Computed values

Compound	Symmetry	Theory	Formation energy [eV/atom]
Al$_9$As$_{15}$Ga$_7$Si	R3m	r²SCAN	-0.49
Al$_3$B$_6$Ni$_{20}$	Fm$\bar{3}$m	r²SCAN	-0.40
InNi$_2$SbZr$_2$	P$\bar{4}$m2	LDA	-0.70
GeHfS	P4/nmm	revTPSS	-1.19
B$_2$C$_4$Mn$_{23}$	Imm2	r²SCAN	-0.04
ordered Ga$_{0.75}$Al$_{1.25}$O$_3$	Imma	HSE06	-2.70
BPt$_2$	P$\bar{3}$m1	r²SCAN	-0.18
Be$_4$CdTe$_5$	I$\bar{4}$m2	r²SCAN+rVV10	-0.44
P$_2$S$_6$Zn$_2$	C2/c	r²SCAN+rVV10	-0.49
MoB2O6	Pmn21	r²SCAN+U+rVV10	-2.25
F$_8$NiTi	Imm2	r²SCAN+rVV10	-2.63
CmAs	Fm-3m	r²SCAN	-1.62